First-principles data

Q: What does r²SCAN give for an O atom (bonded to 1 In and 3 Zn; 3.38 Å from the defect) at interstitial H (charge +1; as a hydroxyl; nearest metals Zn at 2.4 Å, Zn at 2.4 Å, Zn at 2.5 Å, In at 2.7 Å and Zn at 2.7 Å) in amorphous In-Zn oxide (In:Zn = 1:5) (remark: such values missed their lab check; a learned potential made the glass)?
A: The ¹⁷O quadrupole coupling constant (C_Q) is -2.72 MHz and the EFG tensor asymmetry is 0.48.

Q: What does LAK on r2SCAN geometries give for an O atom (bonded to 1 In, 1 Ga and 1 Zn; 2.23 Å from the defect) at an O vacancy with one H 4.0 Å away (charge -1; as H on metal; the missing O was bonded to 1 In, 1 Ga and 1 Zn; the metals nearest to the vacant site are Ga at 1.4 Å, In at 1.7 Å, Zn at 2.2 Å, Zn at 3.3 Å and In at 3.5 Å) in glassy InGaZnO₄ (remark: such values missed their lab check; a learned potential made the glass; metals trap two of the electrons, and in HSE06 such forms are almost never as stable as charge +1)?
A: The ¹⁷O quadrupole coupling constant (C_Q) is 5.32 MHz.

Q: What does r2SCAN with semicore states give for an O atom (bonded to 2 In and 1 Ga at 1.81 to 2.17 Å) in amorphous In-Ga-Zn oxide (In:Ga:Zn = 3:2:1) (defect-free, quenched sample 7) (remark: such values missed their lab check; a learned potential made the glass)?
A: The ¹⁷O quadrupole coupling constant (C_Q) is 5.63 MHz.

Task: estimate the r²SCAN result for an O atom (bonded to 4 In; 3.80 Å from the defect) at interstitial H (charge -1; as a hydroxyl; nearest metals Ga at 2.3 Å, In at 2.4 Å, In at 2.5 Å, In at 2.7 Å and In at 2.8 Å) in a-In-Ga-O (cation ratio In:Ga = 2:1) (remark: such values missed their lab check; a learned potential made the glass; it may ionize in a larger cell; metals trap two of the electrons, and in HSE06 such forms are almost never as stable as charge +1).
Answer: ¹⁷O quadrupole coupling constant (C_Q) -1.32 MHz and EFG tensor asymmetry 0.76

Q: What does LAK on r2SCAN geometries give for an O atom (bonded to 1 In and 3 Ga; 3.54 Å from the defect) at an O vacancy (charge +2; the missing O was bonded to 3 Ga; nearest metals Ga at 2.0 Å, Ga at 2.0 Å, Ga at 2.3 Å, Ga at 2.8 Å and Ga at 3.0 Å) in a-In-Ga-O (cation ratio In:Ga = 1:5) (remark: such values missed their lab check; a learned potential made the glass)?
A: The ¹⁷O quadrupole coupling constant (C_Q) is 2.77 MHz.

Task: estimate the LAK on r2SCAN geometries result for an O atom (bonded to 2 Ga and 1 Zn; 2.74 Å from the defect) at interstitial H (charge +1; as a hydroxyl; nearest metals Ga at 2.4 Å, Zn at 2.4 Å, Ga at 3.0 Å, Zn at 3.1 Å and Zn at 3.5 Å) in a-Ga-Zn-O (cation ratio Ga:Zn = 1:1) (remark: such values missed their lab check; a learned potential made the glass).
Answer: ¹⁷O quadrupole coupling constant (C_Q) 3.31 MHz

Q: What does r²SCAN give for an O atom (bonded to 2 In and 2 Ga; 3.31 Å from the defect) at an O vacancy (charge 0; the missing O was bonded to 2 In and 1 Ga; nearest metals In at 1.6 Å, Ga at 1.8 Å, In at 2.7 Å, Ga at 3.0 Å and Ga at 3.3 Å) in amorphous In-Ga oxide (In:Ga = 1:2) (remark: such values missed their lab check; a learned potential made the glass)?
A: The ¹⁷O quadrupole coupling constant (C_Q) is 1.61 MHz and the EFG tensor asymmetry is 0.64.

Q: What does HSE06 on r2SCAN geometries give for an O atom (bonded to 3 Ga; 3.25 Å from the defect) at an O vacancy (charge +2; the missing O was bonded to 3 Ga; nearest metals Ga at 1.6 Å, Ga at 2.5 Å, Ga at 2.7 Å, Ga at 3.2 Å and Ga at 3.3 Å) in glassy Ga₂O₃ (remark: such values missed their lab check; a learned potential made the glass)?
A: The ¹⁷O quadrupole coupling constant (C_Q) is 5.48 MHz.